Crystal	Symmetry	System	Theory	HSE06+TS exfoliation energy [meV/Å²]
tetragonal barium tetrafluorostannate	-	scheme: MBD-FI, parts: layers	HSE06+TS (on r2SCAN+rVV10's structures)	29.9
beta-vanadium pentoxide	P21/m	scheme: MBD-FI, parts: layers	HSE06+TS (on r2SCAN+rVV10's structures)	37.3